Calculated properties

When a surface Hf atom (bonded to 6 O, and to O of the adsorbate; 1.6 Å below the adsorbate-free surface's top heavy atom) beside reacted CoCp(CO)2 (turned into C7H7CoNO2 (with NH2 from the slab, on Hf)) on aminated (001)-oriented monoclinic HfO2 with surface densities of 3.8 nm⁻² for bridging NH2 and 3.8 nm⁻² for bridging OH (adsorbed at an areal density of 0.95/nm²) is calculated with PBEsol ΔSCF on r²SCAN+rVV10 geometries (remark: its lab check passed, but had no case like this; the surface is metastable, as it has a lower form; its calibration, in a metal, may not carry over; other products may be lower; less sure, as electrons probably drifted into a level that the hole pulls down; less sure for a transition metal in a compound), the core-level Hf 4f7/2 binding energy (from the vacuum level of the adsorbate-free surface, calibrated to one measured line) is 20.45 eV. When an added N atom (bonded to 2 Mo at 1.90 to 2.54 Å and 2 Hf at 2.09 to 2.16 Å; 1.7 Å into the monoclinic HfO2(010) from the electrode's outer plane) at N on O's site (1.7 Å into the monoclinic HfO2(010) from the electrode's outer plane) in a stack of Mo(110)/m-HfO2(010)/Mo(110) stack with 5.6 extra O atoms per nm² is calculated with r²SCAN ΔSCF (remark: atoms' shifts narrowly missed their lab check; one small model of the interface; the oxide's binding energies are probably too high), the core-level N 1s binding energy (from the Fermi level, calibrated to one measured line) is 395.92 eV. We ran transition-state theory on r²SCAN+rVV10 on the reaction O-H* + BH3 → O-BH2* + H2 (first ligand exchange) on α-cristobalite SiO2(101) surface with 4.9 single silanol groups/nm² (A_cell = 1.63 nm²) (remark: this method missed its lab check on barriers) and found that its log10 of the rate of crossing the barrier in s⁻¹ (from the gas at 1 Torr, per free site, 100 °C) is 1.1, its log10 of the rate of crossing the barrier in s⁻¹ (from the gas at 1 Torr, per free site, 200 °C) is 1.1, its log10 of the rate of crossing the barrier in s⁻¹ (from the gas at 1 Torr, per free site, 300 °C) is 1.0, its log10 of the rate of crossing the barrier in s⁻¹ (from the gas at 1 Torr, per free site, 400 °C) is 1.0, its log10 of the rate constant of crossing the barrier in s⁻¹ (from the adsorbed state, 100 °C) is 1.3 and its log10 of the rate constant of crossing the barrier in s⁻¹ (from the adsorbed state, 200 °C) is 3.5. When substitutional C on the O site next to substitutional F on the O site in ordered Hf0.5Zr0.5O2 (Pc, No. 7) (polar orthorhombic phase, Hf and Zr in alternate (001) planes, charge 0, spin 1/2, on the O site with 1 Hf and 2 Zr at a mean 2.11 Å and the O site with 2 Hf and 2 Zr at a mean 2.19 Å, about C1 symmetry, nucleus: F with 2 Zr at 2.20 to 2.28 Å, 1 Hf at 2.26 Å and 1 O at 2.44 Å, part of the defect, 2.82 Å from the atom with the most spin) is calculated with HSE06 hybrid DFT (remark: this charge is never the stable one; in a test radical the isotropic part was over 25% off the all-electron value), the isotropic ¹⁹F hyperfine coupling a is -4.54 MHz and the axial ¹⁹F hyperfine coupling b (A∥ = a + 2b) is 2.59 MHz. We ran optB88-vdW//rev-vdW-DF2 on the reaction HCl* → Cl* + H* on Ru/Si-terminated CsCl-type RuSi(110) precovered with 3.1 Cl per nm² (0.97 nm² cell) (remark: the same calculation in rev-vdW-DF2 missed its lab check on clean surfaces' barriers; an adsorbed state may be short-lived) and found that its activation barrier from the adsorbed reactant is 0.10 eV. We ran r²SCAN+rVV10 on the etch step (*Ge)2(*GeH)GeH + HCl(g) → (*Ge)2GeHCl + *GeH2 (HCl breaking the Ge-Ge dimer bond) on Ge(100)-(2×1), with one H on each dimer atom (1.28 nm² cell) (remark: not checked against measurements) and found that its adsorption energy before reaction (negative if bound) is -0.20 eV. We ran r²SCAN ΔSCF on an O atom (neighbours In at 2.05 Å (which has 5 O), In at 2.07 Å (5 O), In at 2.09 Å (6 O)) in non-crystalline In2O3 (defect-free quenched configuration #6) (remark: not checked against measurements; a learned potential made the glass) and found that its core-level O 1s binding-energy shift (relative to its element's mean in the defect-free film) is -0.40 eV. When a near-interface O_i at the GaN(0001)/Al2SiO5 interface (5.4 Å into the GaN from interface 2, the N face, (000-1), of GaN against Al2SiO5, bonded to 4 Ga at charge +2, bonded to 3 Ga at charge -2) is calculated with HSE06 hybrid DFT (remark: one site in one model), the net spin moment (charge state 0) is 0.00 μB, the length of the O atom's shortest bond, to N (charge state 0) is 1.435 Å and the intrinsic atomic orbital (IAO) charge of the O atom (charge state 0) is -0.51 e. When the recoil ejection of Ag from the surface of clean (100) surface of silver (3.781 eV of kinetic energy imparted along the outward normal to the outermost Ag, bound to the surface by 8 Ag–Ag bonds, 1.33 nm² supercell at 0 K, one MD run) is calculated with r²SCAN molecular dynamics, the kinetic energy of the Ag along the normal (at 22.18 fs) is 3.44 eV, the kinetic energy of the Ag along the normal (at 40.82 fs) is 2.98 eV, the kinetic energy of the Ag along the normal (at 65.33 fs) is 2.36 eV, the kinetic energy of the Ag along the normal (at 93.27 fs) is 1.74 eV, the kinetic energy of the Ag along the normal (at 120.41 fs) is 1.27 eV and the kinetic energy of the Ag along the normal (at 156.38 fs) is 0.83 eV. When interstitial hydrogen in amorphous indium tin oxide (In:Sn = 1:1) (mean over sites, E_F = E_c, versus ½H2) is calculated with r2SCAN meta-GGA (remark: a learned potential made the glass; not checked against measurements; some of its traps are shallow in r2SCAN, and may ionise in a larger cell), the formation energy (charge -1) is 0.78 eV. When an F atom (in C5H2F5O2; bonded to C, and to Al of the surface) of reacted hexafluoroacetylacetone (enol) (split into C5H2F5O2 (on Al and N) and F (on Al)) on bare AlN(10-10) surface (adsorbed at an areal density of 1.08/nm²) is calculated with r²SCAN ΔSCF on r²SCAN+rVV10 geometries (remark: its lab check passed, but had no case like this; other products may be lower), the core-level F 1s binding energy (from the vacuum level of the adsorbate-free surface, calibrated to one measured line) is 693.13 eV. When a surface Ga atom (bonded to 3 N, and to Pt of the adsorbate; level with the adsorbate-free surface's top heavy atom) beside reacted Pt(MeCp)Me3 (split into C8H13Pt (on Ga and N) and CH3 (on Ga)) on bare GaN(10-10) surface (adsorbed at an areal density of 1.01/nm²) is calculated with r²SCAN on r²SCAN+rVV10 geometries (remark: other products may be lower), the Bader charge of Ga (ground state) is 1.51 e and the Bader charge of Ga (with the core hole, counting its charge) is 1.76 e. When the reaction Mg* + 2 Hdmae(g) → Mg vacancy holding 2 H + Mg(dmae)2(g) (dmae = 2-dimethylaminoethoxide) at a top Mg atom (originally bonded to 5 O) on bare MgO(100) surface (1.41 nm² slab cell) is calculated with ωB97M-V//r²SCAN+rVV10 (remark: r2SCAN+rVV10 missed its lab check on which materials etch), the overall reaction energy per atom removed is 1.38 eV. When the band of the C-C stretch of CH bonded to two C and Ru (mixed with the bend of CH bonded to two C and Ru; the 2nd highest in wavenumber of 4 such; one mode per cell) at the reacting site after the step C5H5* → C5H4* + H* (earlier: Cp is adsorbed alone) on adsorbate-free Ru(0001) (1.0 nm² per periodic cell) is calculated with rev-vdW-DF2 (remark: such values missed their lab check in r2SCAN+rVV10; the product may have lower forms), the harmonic wavenumber is 1065 cm-1. We ran r²SCAN on HSE06 geometries on substitutional C on the B site next to a N vacancy defect in h-boron nitride (P6_3/mmc, No. 194) (at the measured lattice, charge -1, spin 1/2, about C1 symmetry, nucleus: N with 3 B at 1.42 to 1.63 Å, part of the defect, 2.8 Å from the atom with the most spin) (remark: this charge is never the stable one) and found that its quadrupole coupling eQVzz/h of ¹⁴N is -2.69 MHz and its net spin on the atom (in its Voronoi cell) is 0.005 electrons. When substitutional Ga on the Si site next to F in an interstitial position in 4H-silicon carbide (4H polytype, charge -1, spin 1/2, on the hexagonal site of Si, about C1 symmetry, nucleus: F with 2 Si at 1.79 to 1.97 Å and 1 Ga at 1.95 Å, part of the defect, 2.25 Å from the atom with the most spin) is calculated with r²SCAN on HSE06 geometries (remark: this charge is never the stable one; in a test radical the isotropic part was over 25% off the all-electron value), the isotropic ¹⁹F hyperfine coupling a is 198 MHz and the axial ¹⁹F hyperfine coupling b (A∥ = a + 2b) is 110 MHz. When gaseous StBu (name: tert-butanethiyl radical) is calculated with binary-encounter-Bethe (BEB) theory on G0W0 levels//ωB97X-D3(BJ) (remark: not checked against measurements), the total electron-impact ionization cross section at 70 eV is 15.6 Å², the total electron-impact ionization cross section at 100 eV is 14.9 Å², the total electron-impact ionization cross section at 200 eV is 11.5 Å², the total electron-impact ionization cross section at 500 eV is 6.61 Å² and the total electron-impact ionization cross section at 1000 eV is 3.97 Å². We ran transition-state theory on PBEsol with r²SCAN+rVV10's prefactor on a single Bi adatom at a triangular-microfacet step edge (B step) on the (111) face of Ir (remark: the same calculation in r2SCAN+rVV10 missed its lab check on barriers) and found that its rate per path of descending the step by a hop (25 °C) is 69 s⁻¹, its rate per path of descending the step by a hop (100 °C) is 8300 s⁻¹, its rate per path of descending the step by a hop (250 °C) is 1.9e+06 s⁻¹ and its rate per path of descending the step by a hop (400 °C) is 4e+07 s⁻¹. When the gas-phase protolysis In(CH3)3 + CH3SH → In(CH3S)(CH3)2 + CH4 is calculated with ωB97X-D3(BJ), the activation entropy at 298 K and 1 bar (from separated reactants, singlet path) is -170.6 J/(mol K) and the zero-point contribution to the activation enthalpy (from separated reactants, singlet path) is -0.4 kJ/mol. We ran r²SCAN ΔSCF on r²SCAN+rVV10 geometries on an F atom (in CF; bonded to C) of reacted CF2 (split into CF (on Al and O) and F (on Al)) on amorphous Al2O3 surface with F at an areal density of 7.2 atoms/nm² (adsorbed at an areal density of 0.90/nm²) (remark: its lab check passed, but had no case like this; one small patch, and a learned potential made the glass; the surface is metastable, as it has a lower form; other products may be lower) and found that its core-level F 1s binding energy (from the vacuum level of the adsorbate-free surface, calibrated to one measured line) is 693.90 eV. When the reaction H* + H* → H2(g) (recombinative desorption) at two neighbouring top atoms (Ga-H and Ga-H) on hydrogen-covered Al0.5Ga0.5N(0001) (H on 75% of the outermost-layer atoms, 1.02 nm² cell) is calculated with r²SCAN+rVV10 (remark: one random arrangement of the alloy), the zero-point correction to the activation barrier is -0.09 eV and the zero-point correction to the reaction energy (to the separated products) is -0.15 eV. When the reaction Ti(NH3)CpCl* → Ti(NH3)(Cp)* + Cl* on N/Ti-terminated TiN(100) is calculated with rev-vdW-DF2, the Ti-Cl distance in the transition state (breaking bond) is 3.39 Å, the magnitude of the transition state's imaginary frequency (rigid slab) is 82 cm-1, the net Bader charge on the adsorbate in the transition state is -0.04 e and the zero-point correction to the forward barrier is -0.02 eV. We ran r2SCAN meta-GGA on In2O3 (Ia-3) doped with scandium to 4.8×10²⁰ cm⁻³ (1.56% of the indium sites) (charge-neutral periodic doping, site bonded to 6 oxygen atoms, cell fixed to the undoped r2SCAN lattice, dopant site symmetry 2, no spin-orbit interaction) (remark: not checked against measurements; another form is close in energy, and other methods may prefer it) and found that its band velocity relative to the undoped band's (corrected for the array's band folding, conduction band, at the level that one electron per dopant would reach) is 0.99, its spectral weight kept by the unfolded band (conduction band, at the level that one electron per dopant would reach) is 99 %, its share of the band on Sc (conduction band, at the level that one electron per dopant would reach) is 0.2 % and its share of the band on the replaced atom before doping (conduction band, at the level that one electron per dopant would reach) is 0.9 %. We ran B2GP-PLYP-D3(BJ)//ωB97X-D3(BJ) on the gas-phase ion-pair formation e⁻ + Mo(vtms)(CO)4 → Mo(vtms)(CO)3⁻ (rearranged) + CO⁺ + e⁻ (vtms: vinyltrimethylsilane) (remark: not checked against measurements; a structure keeps a stray imaginary mode) and found that its thermochemical threshold energy at 0 K is 13.97 eV.